Calculated properties

When In3AlScYTe6 (C2, #5) is calculated with GGA-PBEsol, the formation energy from the elements is -0.66 eV atom⁻¹.
When IrSc6O12 (R-3, #148) is calculated with HSE, the formation energy from the elements is -3.06 eV atom⁻¹.